Computed values

formula	space group	system	method	remark	ΔE_f [eV]
tetragonal Pb6CdTe7	I4/mmm	neutral missing Te atom (site 2 of 4), vs. pure elements, 28 atoms/cell	PET-OMat-S (machine-learned potential)	-	1.58
hexagonal ZrZn3	P63/mmc	neutral missing Zr atom, 24-atom supercell, Zn-rich conditions	LDA	doubtful: it includes the strain energy of another functional's geometry	1.35
monoclinic InGa6AsSb6	Cm	neutral missing Sb atom (site 3 of 6), vs. pure elements, 42 atoms/cell	WC	doubtful: it includes the strain energy of another functional's geometry	1.36
trigonal TaPt3Se6Te2	P3m1	neutral antisite Te on the Pt sublattice (site 3 of 3), vs. pure elements, 36 atoms/cell	rVV10	-	1.52
tetragonal Mg2Pt9Ga	P4/mmm	neutral missing Pt atom (site 4 of 4), vs. pure elements, 24 atoms/cell	r²SCAN	-	1.17
Tl2MnSiSe4	I-42m	neutral Tl-on-Si antisite, 32-atom cell, from the pure elements	r²SCAN	not the ground state	1.86
rhombohedral Ag3TaSSe3	R3m	neutral missing S atom, vs. pure elements, 32 atoms/cell	LDA	doubtful: it includes the strain energy of another functional's geometry	3.48
Bi2Te3	-	neutral missing Te atom (site 3 of 3) in a sheet, 30-atom supercell, Bi-rich conditions	PET-OMat-S (machine-learned potential)	-	1.05
trigonal K3NaMo2O8	P-3m1	neutral missing O atom (2-fold site), vs. pure elements, 42 atoms/cell	MS0	doubtful: it includes the strain energy of another functional's geometry	4.88
monoclinic MgAu3Cu	C2/c	neutral antisite Au on the Mg sublattice, vs. pure elements, 30 atoms/cell	rev-vdW-DF2	doubtful: it includes the strain energy of another functional's geometry	1.23
monoclinic CaMg8Al4	C2/m	neutral antisite Al on the Mg sublattice (14-fold site), vs. pure elements, 26 atoms/cell	HSE06	doubtful: it includes the strain energy of another functional's geometry	0.15
rhombohedral LiTi3O6	R3	neutral missing Ti atom (site 3 of 3), vs. pure elements, 40 atoms/cell	r²SCAN	-	3.37
tetragonal PtAlO4	I41md	neutral missing Pt atom, vs. pure elements, 24 atoms/cell	PET-MAD-S 1.6 (machine-learned potential)	-	8.57
orthorhombic AgNCO	Cmcm	neutral antisite N on the C sublattice, vs. pure elements, 32 atoms/cell	rVV10	-	1.15
tetragonal HfNbAu	P4/nmm	neutral antisite Hf on the Nb sublattice, vs. pure elements, 24 atoms/cell	PBEsol	-	0.21
rhombohedral Ba2Mg3Ag	R-3m	neutral missing Mg atom, vs. pure elements, 24 atoms/cell	LDA	doubtful: it includes the strain energy of another functional's geometry	1.22